Q: What does CCSD(T)//ωB97X-D3(BJ) give for the gas-phase dissociative electron attachment e⁻ + PMe2(SMe) → PMe(SMe)⁻ + CH3 (remark: not checked against measurements)?
A: The thermochemical threshold energy at 0 K is 1.75 eV.

Q: What does B2GP-PLYP-D3(BJ)//ωB97X-D3(BJ) give for e + Ni(C2H4)(CO)3 → CO + Ni(C2H4)(CO)2+ + 2e (dissociative ionization, gas phase) (remark: not checked against measurements; the double hybrid and the other functionals disagree)?
A: The thermochemical threshold energy at 0 K is 10.45 eV.